At the r²SCAN level, La4Cu4O4SeS3 in P4mm shows a conduction-band effective mass parallel to the ab plane of 0.45 m0 and an electron effective mass along c of 3.2 m0. According to r2SCAN+rVV10, C15H16ClN3O4 in P-1 has a C 2p electron count per atom (filled states) of 2.8, a band center ε_2p − E_VBM of occupied C states of -5.15 eV, a H 1s electron count per atom (filled states) of 0.6, a band center ε_1s − E_VBM of occupied H states of -5.95 eV, an O 2p electron count per atom (filled states) of 4.7 and a band center ε_2p − E_VBM of occupied O states of -4.12 eV.